Computed values

| formula | space group | system | theory | result |
|---|---|---|---|---|
| YGeTe$_{3}$ | P2$_{1}$/c | - | DFT-r2SCAN | formation energy -0.82 eV/atom |
| Ca$_{3}$Ba$_{2}$Cs$_{2}$H$_{8}$S$_{2}$ | I4/mmm | - | DFT-r2SCAN | formation energy -0.98 eV/atom |
| TiBa$_{4}$Te$_{2}$O$_{12}$ | R$\bar{3}$m | - | DFT-r2SCAN | magnetic moment 0.00 μB/atom |
| Fe$_{4}$ZrHfSi$_{2}$ | P4/mmm | - | TASK | calculated excess of the least direct gap over the band gap in TASK 0.00 eV |
| MnNiSi$_{2}$O$_{6}$ | P2$_{1}$/c | - | r2SCAN+U | magnetic moment 0.00 μB/atom |
| Zr$_{8}$Ga$_{3}$Ge$_{11}$BiTe | Amm2 | - | DFT-r2SCAN | shear modulus 74 GPa; Young's modulus 180 GPa |
| FeMn$_{2}$Sr$_{8}$N$_{8}$ | C2/m | - | DFT-r2SCAN | calculated band gap 0.00 eV |
| Tl$_{3}$Si$_{26}$ | P$\bar{3}$m1 | - | r2SCAN+rVV10 | density 3.62 g/cm³; energy above competing phases 39 meV/atom; cohesive energy 4.52 eV/atom; states at Fermi level 0.05 per eV per atom |
| Hg$_{15}$Se$_{2}$ | P$\bar{3}$m1 | - | r2SCAN+rVV10 | formation energy 0.00 eV/atom |
| TiW4C5 | R-3m | - | DFT-r2SCAN | volume 10.3 Å³/atom |
| GeSeS | P2$_{1}$/c | - | a fit to the RPA's screening (on r2SCAN's bands) | inverse range of the screening 1.20 Å⁻¹ |
| strontium dicarbide | Pa$\bar{3}$ | - | DFT-r2SCAN | magnetic moment 0.00 μB/atom |
| Hg$_{2}$Ta$_{3}$Sc$_{2}$C$_{4}$ | P6$_{3}$/mmc | - | DFT-r2SCAN | magnetic moment 0.00 μB/atom |
| TiCuNaO$_{3}$ | C2/m | - | DFT-r2SCAN | bulk modulus 56 GPa |
| (10$\bar{1}$) Lu$_{7}$TlGe$_{4}$O$_{20}$ surface | P1 | - | DFT-r2SCAN | surface energy 0.88 J/m2 |
| InAl2As3 | Cmc21 | carriers: holes | HSE06 with spin-orbit coupling where it matters, averaged at 300 K, over all directions | mean hole mass in HSE06 0.57 mₑ |